Simulation summary

MgCd3Zn4O8 (space group Pm) / MACE-MPA-0 (machine-learned potential) / B_0 107 GPa